With HSEsol, we obtain for InGa6As5Sb2 [Imm2] (at 1.5 GPa) a calculated Eg (direct) of 0.584 eV. With PET-OMat-S (machine-learned potential), we obtain for PtBaSeO6 [No. 149] a volume per atom of 15 Å³ per atom. Calculations on ZnHg2CaS4 [No. 156] with CAM-B3LYP yield a calculated Eg (direct) of 3.937 eV. Calculations on RhTiAs [No. 216] (ε_[111] = +1%, uniaxial) with r2SCAN yield an E_strained − E_unstrained of 0.964 meV atom⁻¹ and a uniaxial normal stress (compression negative) of 1.990 GPa. Calculations on Be6S5O [No. 157] (+0.8% isotropic strain within the (0001) plane) with r²SCAN+D3(BJ) (remark: without LO-TO splitting) yield a highest Γ-point phonon frequency of 678 cm⁻¹. Calculations on InAgAu2Co [No. 156] with r²SCAN+rVV10 yield a formation energy of 0.1 eV/atom. With PBEsol, we obtain for PdRuHf2 [No. 123] a volume per atom of 17 Å³ per atom. With mBEEF, we obtain for Ta3Cu [Cmmm] a density of states within about 0.2 eV of the Fermi energy of 0.833 states/eV per atom and a mean Fermi velocity ⟨vF⟩ of 4.267 10⁵ m/s.